According to detailed balance with unit sticking on optB88-vdW//rev-vdW-DF2, CH2CHCHCH2 on Mo(110) (remark: the same calculation in rev-vdW-DF2 missed its lab check on binding energies) has a common logarithm of the desorption rate coefficient k_des in s⁻¹ at 200 °C of -10.7, a common logarithm of the desorption rate coefficient k_des in s⁻¹ at 300 °C of -5.6 and a common logarithm of the desorption rate coefficient k_des in s⁻¹ at 400 °C of -2.0.
At the RPBE//r²SCAN+rVV10 level, the reaction BH2* → BH* + H* (decomposition of an adsorbed fragment; the group's H moves to a surface Si atom that is three or more bonds from its site, and its B atom bonds to a surface Si atom that is two bonds from its site) at neighbouring atoms of two dimers in one row (Si-BH2 and Si-H) on otherwise uncovered silicon (001) surface with 2×1 periodicity (2.36 nm² surface cell) (remark: not checked against measurements; a state with two lone dangling bonds may have a lower, spin-polarized form; the reference surface isn't in its lowest form; the surface rearranged as it relaxed) shows an energy of the products relative to the reactants of -0.62 eV.